compound  case  method  remark  Al 2p3/2 core-level binding energy (CLBE, from the surface's pre-adsorption vacuum level, aligned to one measured peak) [eV]
bare α-Al2O3(0001)  surface Al atom (bonded to 3 O, and to Cl of the adsorbate; 0.2 Å above the adsorbate-free surface's top heavy atom; one of 3 alike) beside reacted SiHCl3 (split into Cl2HSi (on Al and O) and Cl (on Al)), coverage 0.73 per nm²  PBEsol ΔSCF on r2SCAN+rVV10 geometries  its lab check passed, but had no case like this; its calibration, in a metal, may not carry over; other products may be lower  78.81